{"formula": "NiCu5", "sg": "C2/m", "case": "-1.5% biaxial strain in the (001) plane", "xc": "EAM (force field)", "E_strained − E_unstrained [meV/atom]": 5.077, "mean in-plane stress σ_∥ (positive = tensile) [GPa]": -4.821}
{"formula": "orthorhombic GeSiCSn", "sg": "Pmn21", "case": "+2% uniaxial strain along [001], other dimensions held", "xc": "DFT-PBEsol", "E_strained − E_unstrained [meV/atom]": 3.383, "σ (uniaxial, tension positive) [GPa]": 3.112}
{"formula": "rhombohedral barium titanium oxide", "sg": "R3m", "case": "+1.2% biaxial strain in the (0001) plane", "xc": "rigid-ion Morse (force field)", "remark": "doubtful", "E_strained − E_unstrained [meV/atom]": 4.197, "mean in-plane stress σ_∥ (positive = tensile) [GPa]": 4.290}
{"formula": "Nb4C3Hf", "sg": "P63/mmc", "case": "+3% biaxial strain in the (0001) plane", "xc": "PET-OMAD-S (machine-learned potential)", "E_strained − E_unstrained [meV/atom]": 25.33, "mean in-plane stress σ_∥ (positive = tensile) [GPa]": 9.823}
{"formula": "tungsten telluride", "case": "ultrathin sheet, -0.8% biaxial strain in its plane", "xc": "DFT-PBEsol", "E_strained − E_unstrained [meV/atom]": 1.752, "mean in-plane stress (σ_xx + σ_yy)/2 (negative in compression) [N/m]": -0.955}
{"formula": "orthorhombic YIn3N4", "sg": "Cmmm", "case": "+1.5% biaxial strain in the (100) plane", "xc": "DFT-PBE", "E_strained − E_unstrained [meV/atom]": 5.757, "mean in-plane stress σ_∥ (positive = tensile) [GPa]": 4.653}
{"formula": "monoclinic YSc4InN6", "sg": "Cm", "case": "-1% biaxial strain in the (100) plane", "xc": "PET-OMAD-S (machine-learned potential)", "E_strained − E_unstrained [meV/atom]": 2.979, "mean in-plane stress σ_∥ (positive = tensile) [GPa]": -4.073}
{"formula": "orthorhombic Al5P4As", "sg": "Imm2", "case": "-3% uniaxial strain along [100]", "xc": "PET-MAD-S 1.6 (machine-learned potential)", "E_strained − E_unstrained [meV/atom]": 7.571, "σ (uniaxial, tension positive) [GPa]": -3.920}
{"formula": "β′-AgZn", "case": "+2.25% uniaxial strain along [110]", "xc": "DFT-PBE", "remark": "doubtful: the k-mesh, or the interpolation on it, may be too coarse", "E_strained − E_unstrained [meV/atom]": -1.376, "σ (uniaxial, tension positive) [GPa]": 0.705}
{"formula": "Zn2SeTe", "sg": "P3m1", "case": "+1.5% biaxial strain in the (11-20) plane", "xc": "Stillinger-Weber (force field)", "E_strained − E_unstrained [meV/atom]": 4.439, "mean in-plane stress σ_∥ (positive = tensile) [GPa]": 1.830}
{"formula": "trigonal Pd6SiGe2", "sg": "P3", "case": "+1.6% biaxial strain in the (0001) plane", "xc": "DFT-PBE", "remark": "doubtful", "E_strained − E_unstrained [meV/atom]": 1.706}
{"formula": "orthorhombic TiNbGe2", "sg": "Amm2", "case": "+0.75% biaxial strain in the (100) plane", "xc": "r2SCAN+SOC", "remark": "doubtful: it includes the strain energy of another functional's geometry", "E_strained − E_unstrained [meV/atom]": -2.101}
{"formula": "monoclinic RuNiCu2", "sg": "Cm", "case": "-1% biaxial strain in the (100) plane", "xc": "PET-OMat-S (machine-learned potential)", "E_strained − E_unstrained [meV/atom]": 2.792, "mean in-plane stress σ_∥ (positive = tensile) [GPa]": -3.771}
{"formula": "monoclinic Ga5As3Sb2", "sg": "Cm", "case": "-3.6% biaxial strain in the (001) plane", "xc": "MACE-MPA-0 (machine-learned potential)", "E_strained − E_unstrained [meV/atom]": 19.29, "mean in-plane stress σ_∥ (positive = tensile) [GPa]": -3.434}
{"formula": "wurtzite SiGe", "sg": "P63mc", "case": "+3% biaxial strain in the (0001) plane", "xc": "DFT-PBEsol", "E_strained − E_unstrained [meV/atom]": 22.09, "mean in-plane stress σ_∥ (positive = tensile) [GPa]": 5.277}
{"formula": "BaPbZr2O6", "sg": "Pmm2", "case": "+3% uniaxial strain along [001], other dimensions held", "xc": "rVV10", "E_strained − E_unstrained [meV/atom]": 7.182, "σ (uniaxial, tension positive) [GPa]": 4.736}
{"formula": "rhombohedral InAlPAs", "sg": "R3m", "case": "-1% biaxial strain in the (0001) plane", "xc": "DFT-PBEsol", "E_strained − E_unstrained [meV/atom]": 2.200, "mean in-plane stress σ_∥ (positive = tensile) [GPa]": -1.471}
{"formula": "orthorhombic NbMnP", "sg": "Pnma", "case": "-3% uniaxial strain along [010]", "xc": "MACE-MPA-0 (machine-learned potential)", "E_strained − E_unstrained [meV/atom]": 4.224, "σ (uniaxial, tension positive) [GPa]": -3.647}
{"formula": "rhombohedral Hg2Zn5S6Te", "sg": "R3m", "case": "+1% biaxial strain in the (0001) plane", "xc": "DFT-PBEsol", "E_strained − E_unstrained [meV/atom]": 1.123, "mean in-plane stress σ_∥ (positive = tensile) [GPa]": 1.075}
{"formula": "ScIn2GaO6", "sg": "R3", "case": "-3.6% biaxial strain in the (0001) plane, other dimensions held", "xc": "DFT-PBE", "E_strained − E_unstrained [meV/atom]": 45.24, "mean in-plane stress σ_∥ (positive = tensile) [GPa]": -18.05}
{"formula": "tetragonal Ca3Ga2O5Cl2", "sg": "I4/mmm", "case": "+1% uniaxial strain along [110]", "xc": "SevenNet-0+D3(BJ) (machine-learned potential)", "E_strained − E_unstrained [meV/atom]": 0.809, "σ (uniaxial, tension positive) [GPa]": 1.856}
{"formula": "1T-hafnium(IV) selenide", "case": "+1.6% uniaxial strain along [11-20]", "xc": "PET-MAD-S 1.6+D3(BJ) (machine-learned potential)", "E_strained − E_unstrained [meV/atom]": 2.083, "σ (uniaxial, tension positive) [GPa]": 1.664}
{"formula": "rhombohedral BFO", "sg": "R3c", "case": "-3% uniaxial strain along [1-100], other dimensions held", "xc": "DFT-PBEsol", "remark": "doubtful", "E_strained − E_unstrained [meV/atom]": 8.594}
{"formula": "hexagonal Co2AgAu", "sg": "P-6m2", "case": "+0.75% uniaxial strain along [1-100]", "xc": "EAM (force field)", "E_strained − E_unstrained [meV/atom]": 0.326, "σ (uniaxial, tension positive) [GPa]": 0.981}